tetragonal Li$_{3}$Hg$_{2}$In$_{3}$S$_{8}$ (space group #81)
functional: hybrid DFT (HSE06)
calculated E$_{gap}$: 2.36 eV

(10$\bar{1}$0)-oriented hexagonal La$_{3}$RhAl$_{3}$Ge$_{2}$ surface (space group #189), 18.7 Å film
functional: mBEEF
remark: doubtful: it includes the strain energy of another functional's geometry
surface energy: 0.89 J/m^2

orthorhombic Sc$_{2}$O$_{2}$ClBr (space group #25), free-standing 2D crystal, 2 layers
functional: DFT (LDA)
remark: doubtful
VBM depth below vacuum: 7.60 eV

orthorhombic SrScPO (space group #26), N atom occupying an O lattice site, 1 in 8
functional: MACE-MPA-0 (machine-learned potential)
substitution energy: 3.89 eV

trigonal SnPt$_{3}$S$_{4}$Se$_{4}$ (space group #164), Te atom occupying a S lattice site (site 1 of 2), 1 in 16
functional: PET-MAD-S 1.6 (machine-learned potential)
remark: doubtful: it includes the strain energy of another functional's geometry
substitution energy: 0.15 eV

monoclinic RaAs$_{3}$ (space group #12), Rb atom occupying a Ra lattice site, 1 in 8
functional: PET-MAD-S 1.6 (machine-learned potential)
substitution energy: 1.09 eV

monoclinic Y$_{2}$Sc$_{3}$AlN$_{6}$ (space group #5), Ga atom occupying a Sc lattice site (site 2 of 3), 1 in 9
functional: DFT (r2SCAN)
lattice constant a: 5.586 Å
b lattice parameter: 9.812 Å
unit-cell edge length c: 5.577 Å
⟨d⟩ from the doped site to its 6 NNs: 2.352 Å
relative change in volume per atom: -0.289 %

VCuAl (space group P4/nmm), (001) surface, 8.4 Å film
functional: SCAN+rVV10
remark: doubtful: it includes the strain energy of another functional's geometry
surface energy: 1.99 J/m^2

MnCO3 (space group P2/c), (001) surface, 11.6 Å film
functional: vdW-DF-C09
remark: not the ground state
VBM depth below vacuum: 5.28 eV

tetragonal Hg$_{2}$PoTe (space group #123), As atom occupying a Po lattice site, 1 in 8
functional: N12
D(E) averaged from about 0.4 eV below to about 0.4 eV above E$_{F}$: 0.601 states/eV per atom

tetragonal Y$_{2}$Ni$_{4}$AuAs$_{3}$ (space group #115)
functional: DFT (r2SCAN)
D(E) averaged from about 0.4 eV below to about 0.4 eV above E$_{F}$: 0.572 states/eV per atom

(10$\bar{1}$0)-oriented trigonal Pb$_{2}$SnS$_{2}$Te surface (space group #164), 7.4 Å film
functional: DFT (PBEsol)
CBM depth below vacuum: 3.92 eV

monoclinic La$_{2}$AgSi (space group #11)
functional: DFT (PBEsol)
D(E) averaged from about 0.2 eV below to about 0.2 eV above E$_{F}$: 1.040 states/eV per atom
Voigt–Reuss–Hill shear modulus: 19.47 GPa
VRH Young's modulus: 52.14 GPa
isotropic Poisson ratio (VRH): 0.339
aggregate compressional wave velocity V$_{P}$: 3.495 km/s
transverse elastic wave velocity in the polycrystal: 1.726 km/s

(100)-oriented orthorhombic Co$_{3}$Si surface (space group #59), 4.0 Å film
functional: DFT (r2SCAN)
surface energy: 1.85 J/m^2

Pt3Sb2 (space group Ibam), (110) surface, 11.1 Å film
functional: DFT (PBEsol)
WF: 4.54 eV

(101)-oriented tetragonal Mg$_{2}$Rh$_{3}$In surface (space group #123), 11.9 Å film
functional: DFT (r2SCAN)
WF: 3.82 eV